Computed values

Compound & Functional & Remark & Result \\
\hline
isolated Cu adatom at an Si-alloyed B-type step edge on Cu(111) (Si in alternate edge sites) & r2SCAN+rVV10 & the added element's arrangement is assumed & nearest-neighbour distance to Si at the foot of the step 2.35 Å; atoms-in-molecules (Bader) charge at the step foot 0.01 e; size of the Hirshfeld local spin moment at the step foot 0.00 μ_B \\
isolated Mo atom on 2×1-reconstructed Si(100) with each dimer atom capped by one Cl & r2SCAN+rVV10 & - & d_min(adatom–Si) at the saddle point of the lowest-energy hopping path 2.45 Å; adatom height at the transition state of the easiest hop, relative to the clean surface's outermost atom -1.92 Å; size of the adatom's Hirshfeld spin moment at the activated state of the easiest hop 2.98 μ_B \\
single Rh adatom on clean NiSi(010) (Pnma setting with b as the shortest axis) & r2SCAN+rVV10 & probably depends on the cell's size; the thin slab distorts; the surface is metastable, as it has a lower form & d_min(adatom–Si) at the saddle point of the lowest-energy hopping path 2.19 Å; adatom height at the transition state of the easiest hop, relative to the clean surface's outermost atom 1.38 Å; atoms-in-molecules (AIM) charge at the saddle point of the minimum-barrier hop -0.99 e; size of the adatom's Hirshfeld spin moment at the activated state of the easiest hop 0.00 μ_B \\
isolated Cu adatom on W(110) whose top layer contains Si at a fraction of 1/4 & r2SCAN+rVV10 & the added element's arrangement is assumed & shortest distance to an Si atom at the most stable adsorption site 2.29 Å; height above the topmost atom of the clean surface at the most stable adsorption site 1.54 Å; Bader charge in the ground-state adsorption site -0.29 e; adatom local spin magnetic moment, magnitude, by Hirshfeld analysis at the energetically most favourable site 0.00 μ_B \\